Formula; Symmetry; System; Method; Remark; Boron-11 hyperfine tensor eigenvalue closest to zero [MHz]; ¹¹B principal hyperfine component A2 (intermediate in magnitude) [MHz]; Boron-11 HFC principal value (largest in magnitude) [MHz]; Core-polarization correction to the ¹¹B Fermi-contact hyperfine coupling [MHz]
h-BN; #194; C replacing B paired with a N vacancy defect, at the measured lattice, charge -1, spin 1/2, about C1 symmetry, nucleus: B with 3 N at 1.42 to 1.47 Å, 2.42 Å from the atom with the most spin; HSE; "this charge is never the stable one; in a test radical the isotropic part was over 25% off the all-electron value"; 0.01; -2.43; 3.73; -3.17